rev-vdW-DF2 predicts that the reaction CH3NH2* → CH2NH2* + H* on Mo/Si-terminated tetragonal MoSi2(110) (remark: this method missed its lab check) has an intrinsic activation energy of the surface step, from the adsorbed reactant of 1.44 eV and a transition-state energy referenced to the vapour-phase reactant of 0.07 eV.

transition-state theory on r²SCAN+rVV10 predicts that the etch step (*Ge)2(*SiH)Ge• + CCl4(g) → (*Ge)2(*SiH)GeCl + CCl3(g) (the dangling bond taking Cl from CCl4) on Si0.5Ge0.5(100)-(2×1):H (one H per dimer atom) (lateral cell size: 1.22 nm²) (remark: this method missed its lab check on barriers; one random arrangement of the alloy; semilocal DFT tends to lower or remove radicals' barriers) has a log10(r/s⁻¹) for barrier crossing per vacant site from the gas at 1 Torr and 600 °C of 4.0.